Crystal & Space group & Case & Theory & Remark & Result \\
\hline
the reaction NiCp2(g) + SiCl4(g) + 3 H2(g) → NiSi(s) + 2 CpH(g) + 4 HCl(g) & - & - & CCSD(T) with measured sublimation enthalpies and rev-vdW-DF2's formation energy of the solid & - & reaction enthalpy at 298 K 1.72 eV \\
corundum (Al$_{2}$O$_{3}$) & - & complex of a gallium-for-aluminum substitution and a magnesium-for-aluminum substitution, charge +1, spin 1, about C1 symmetry, nucleus: O with 3 Al at 1.88 to 2.06 Å and 1 Mg at 2.34 Å, with the most spin & PBEsol on HSE06 geometries & - & isotropic ¹⁷O hyperfine coupling a -11.7 MHz; axial ¹⁷O hyperfine coupling b (A∥ = a + 2b) -36.8 MHz; quadrupole coupling eQVzz/h of ¹⁷O -6.88 MHz; net spin on the atom (in its Voronoi cell) 0.481 electrons \\
amorphous In-Zn mixed oxide with a molar In-to-Zn ratio of 1:2 & - & O atom (bonded to 4 Zn; 3.92 Å from the defect) at an O vacancy (charge +2; the missing O was bonded to 1 In and 3 Zn; nearest metals Zn at 1.9 Å, Zn at 2.3 Å, In at 2.3 Å, Zn at 2.6 Å and Zn at 2.9 Å) & HSE06 on r²SCAN geometries & such values missed their lab check; a learned potential made the glass & quadrupole coupling C_Q of ¹⁷O 1.33 MHz \\
non-crystalline In–Ga–Zn oxide with [In]:[Ga]:[Zn] = 3:1:1 & - & O atom (bonded to 1 In, 1 Ga and 1 Zn; 2.76 Å from the defect) at an O vacancy with one H 2.9 Å away (charge -1; as H on metal; the missing O was bonded to 2 In, 1 Ga and 1 Zn; the metals nearest to the vacant site are In at 1.4 Å, Ga at 1.7 Å, In at 2.5 Å, Zn at 2.5 Å and In at 3.6 Å) & HSE06 on r²SCAN geometries & such values missed their lab check; a learned potential made the glass; metals trap two of the electrons, and in HSE06 such forms are almost never as stable as charge +1 & quadrupole coupling C_Q of ¹⁷O 4.31 MHz \\
zircon-type HfSiO$_{4}$ & - & erbium-for-hafnium substitution, with the pure elements as reservoirs & r²SCAN with HSE06 band edges & the guest's 4f shell is frozen; not checked against measurements & formation energy with Fermi level in mid gap 0.36 eV; most stable charge with Fermi level in mid gap -1 e \\
monoclinic Ga$_{2}$O$_{3}$ & - & complex of a calcium-for-gallium substitution and a silicon-for-gallium substitution, in its lowest form at each charge & HSEsol & the supercell may bias an open shell's anisotropy; not checked against measurements & slope of the formation energy with tensile biaxial strain in the (001) plane (charge +1, Fermi level at the valence band top) -167 meV/%; slope of the formation energy with tensile strain under uniaxial stress along [100] (charge +1, Fermi level at the valence band top) -46 meV/% \\
Zr_Ga-substituted α-Ga$_{2}$O$_{3}$ (R-3c) at an Zr fraction of 1.56% on the Ga site, 6.5×10²⁰ cm⁻³ & - & periodic array of neutral dopants, at the undoped r2SCAN lattice, no spin-orbit coupling & LAK on r²SCAN geometries & the same calculation in HSE06 missed its lab check & optical effective mass along c (undoped host with as many electrons in rigid bands) 0.389 m_e; optical effective mass perpendicular to c (undoped host with as many electrons in rigid bands) 0.371 m_e \\
the aqueous cleavage of the Si-N bond of Si(NH2)3-NH2 (a cluster model of silicon nitride) by HF & - & 6 further explicit waters, etchant at 1 mol/L, associative path & PBE0-D3(BJ)/SMD//B3LYP-D4 & this method missed its lab check; ωB97M-V's Si-N barriers are far below those from measured etch rates & Gibbs energy barrier at 25 °C (largest rise from the reactants or any minimum reached first) 28.2 kJ/mol; log10 of the Eyring rate per bond in s⁻¹ (25 °C, 1 mol/L of etchant) 7.8 \\
rhombohedral LaAlO$_{3}$ & - & complex of a calcium-for-lanthanum substitution and an interstitial hydrogen atom, charge 0, C1 symmetry & HSE06 at r²SCAN's lattice & - & bond length H-O (at the defect) 0.982 Å; distance H···O (to the nearest acceptor that the defect's H faces) 1.697 Å \\
pristine β-Si$_{3}$N$_{4}$(0001) & - & surface N atom (bonded to 3 Si; 0.4 Å below the adsorbate-free surface's top heavy atom) beside reacted CF4 (split into CF2 (on N) and 2 × F (on Si)), coverage 0.67 per nm² & r²SCAN ΔSCF on r²SCAN+rVV10 geometries & its lab check passed, but had no case like this; the surface is metastable, as it has a lower form; other products may be lower & core-level N 1s binding energy (from the vacuum level of the adsorbate-free surface, calibrated to one measured line) 403.48 eV; core-level N 1s binding-energy shift (relative to the substrate's own line) 0.84 eV; initial-state part of the N 1s shift (relative to the substrate's own line) 0.91 eV; final-state (screening) part of the N 1s shift (relative to the substrate's own line) -0.07 eV \\
(110) surface of germanium with one H atop every top-layer Ge atom & - & etch step Cl2(g) → Cl (on a further Ge) + Cl (on the site's own Ge and its neighbour Ge), with the surface's Ge-Ge and Ge-Ge parted (the first reaction of Cl2 near the Ge-Ge back bond of (*Ge)(*GeH)2GeCl), 1.36 nm² cell & r²SCAN+rVV10 & this method missed its lab check on barriers; another bond may react more easily & activation barrier (from the adsorbed state) 0.60 eV; transition-state energy (relative to the separated reactants) 0.32 eV; reverse barrier 1.08 eV; overall barrier (largest rise from any state to a later one) 0.60 eV \\
wurtzite AlN & P63mc & Ti on Al's site, charge -1, spin 1, about C3v symmetry & HSE & - & net spin on all the Al atoms 0.17 electrons; net spin on all the N atoms 0.23 electrons; net spin on all the Ti atoms 1.60 electrons \\
rutile GeO$_{2}$ (P42/mnm) with a 4.17% Ti fraction on the Ge sublattice (1.5×10²¹ cm⁻³) & - & periodic array of neutral dopants, at the undoped r2SCAN lattice, no spin-orbit coupling & LAK on r²SCAN geometries & not checked against measurements; other states lie between the host-like edges & calculated gap between the doped cell's filled and empty bands (at the sampled k-points) 2.891 eV \\
perovskite-type SrZrO$_{3}$ in which tin replaces 6 of the zirconium atoms in 8 formula units & - & one quasi-random cell, stress-free, space group P21/m, pseudocubic axes a ≤ b ≤ c, single domain at 0 K and fixed strain & GGA-PBEsol & not checked against measurements & permittivity between fields of ±1 MV/cm (along b) 21.4; polarization induced by 1 MV/cm (along b) 1.81 μC/cm²; energy density stored at 1 MV/cm (along b) 0.90 J/cm³ \\
aqueous [Ce(HPO4)(H2PO4)(H2O)4] & - & distorted pentagonal bipyramidal, doublet, ligand bound by 3 phosphoryl O, protonated at phosphoryl O ×3; ligand, in any protonation state: phosphate & ωB97M-V/SMD//B3LYP-D4 with no outer waters & - & lowest Wiberg bond order from Ce to the ligand's phosphoryl O 0.34; highest Wiberg bond order from Ce to the ligand's phosphoryl O 0.53; lowest Wiberg bond order from Ce to water 0.29; highest Wiberg bond order from Ce to water 0.31 \\
interstitial H in non-crystalline In-Zn oxide of metal ratio In:Zn = 2:1 & - & 168-atom sample no. 5 & r²SCAN + transition-state theory & a learned potential made the glass; not checked against measurements & ratio of the proton's diffusivity to the deuteron's (at 100 °C) 1.9 \\
the reaction ScCp3* → Sc(cyclo[CCHCHCHCH])Cp2* + H* on Al/Sc-terminated Al3Sc(111) precovered with 2.5 (Cp) per nm² & - & 2.03 nm² cell & rev-vdW-DF2 & this method missed its lab check on clean surfaces' barriers; the surface itself rearranges; any barrier to entering the layer is left out; only an estimate, as no saddle converged & energy of the transition state relative to the gas-phase reactant -0.04 eV \\
the transition state of the gas-phase oxidative addition Rh(CH2CHCH2)(CO)2 + HBr → RhH(CH2CHCH2)Br(CO)2 & - & singlet path & ωB97X-D3(BJ) & - & magnitude of the imaginary frequency 112 cm-1; total Hirshfeld charge on the first reactant's atoms 0.10 e \\
gaseous CuS & - & name: copper monosulfide & G0W0@ωB97X-D3(BJ)//ωB97X-D3(BJ) & not checked against measurements & binding energy of occupied level 1 (counted from the highest, with levels of like energy grouped) 8.5 eV; binding energy of occupied level 2 (counted from the highest, with levels of like energy grouped) 8.9 eV; binding energy of occupied level 3 (counted from the highest, with levels of like energy grouped) 9.4 eV; binding energy of occupied level 4 (counted from the highest, with levels of like energy grouped) 9.8 eV; binding energy of occupied level 5 (counted from the highest, with levels of like energy grouped) 11.0 eV; binding energy of occupied level 6 (counted from the highest, with levels of like energy grouped) 11.4 eV \\
non-crystalline In–Ga–Zn oxide with [In]:[Ga]:[Zn] = 1:4:1 & - & Ga atom (bonded to 4 O; 3.92 Å from the defect) at an O vacancy with one H 2.5 Å away (charge +1; as H on metal; the missing O was bonded to 3 Ga; the metals nearest to the vacant site are Ga at 1.8 Å, Ga at 2.2 Å, Ga at 2.3 Å, Zn at 2.8 Å and Ga at 3.1 Å) & HSE06 on r²SCAN geometries & such values missed their lab check; a learned potential made the glass & quadrupole coupling C_Q of ⁷¹Ga -15.4 MHz \\
the reaction AlH2(N(CH3)3)* → AlH2* + N(CH3)3* on Pt(111) & - & - & harmonic transition-state theory on rev-vdW-DF2 & this method missed its lab check on barriers; a bond is so stretched that an adsorbate may be little more than its pieces; the path may rise further; only an estimate, as no saddle converged; further bonds break past the saddle & log10 of the backward rate constant in s⁻¹ (300 °C, per site at unit coverages) -15.4 \\
amorphous In-Ga oxide (In:Ga = 1:2) & - & O atom (neighbours Ga at 2.02 Å (which has 5 O), In at 2.07 Å (5 O), In at 2.11 Å (5 O), Ga at 2.20 Å (5 O); 2.73 Å from the defect) at an O vacancy (charge 0; the missing O was bonded to 2 In and 2 Ga; nearest metals Ga at 1.5 Å, In at 1.9 Å, In at 2.3 Å, Ga at 2.5 Å and Ga at 3.4 Å), 1 eV broadening, energy scale calibrated to ZnO's measured peak & r²SCAN with a full core hole & not checked against measurements; a learned potential made the glass & peak cross-section of the O K-edge absorption (1st of 4 peaks) 0.89 Mb; peak cross-section of the O K-edge absorption (2nd of 4 peaks) 0.77 Mb; peak cross-section of the O K-edge absorption (3rd of 4 peaks) 0.86 Mb; peak cross-section of the O K-edge absorption (4th of 4 peaks) 0.47 Mb \\
O-deficient, Nd-doped monoclinic ZrO$_{2}$ (P21/c), 6.25% of cation sites holding Nd and 1.56% of O sites empty for charge neutrality & - & clamped to the polar phase's (001) plane at 0% biaxial strain, in its own lowest orientation, one quasi-random Zr30Nd2O63 cell & r²SCAN+rVV10 & not checked against measurements & mean static permittivity (at fixed strain) 20.2; static permittivity normal to the film (at fixed strain, with its long axis along the film's normal and its twofold axis in the film's plane) 17.0; mean optical permittivity 4.87; lowest principal static permittivity (at fixed strain) 16.8; middle principal static permittivity (at fixed strain) 21.5; highest principal static permittivity (at fixed strain) 22.3 \\
zinc-blende GaAs & F-43m & hafnium-for-gallium substitution, in its lowest form at each charge & HSE & - & relaxation volume (charge 0) 12.5 Å³; slope of the formation energy with tensile biaxial strain in the (001) plane (charge 0, minimum over orientations) -80 meV/%; slope of the formation energy with tensile biaxial strain in the (001) plane (charge 0, maximum over orientations) -35 meV/%; slope of the formation energy with tensile strain under uniaxial stress along [110] (charge 0, minimum over orientations) -39 meV/%; slope of the formation energy with tensile strain under uniaxial stress along [110] (charge 0, maximum over orientations) -17 meV/% \\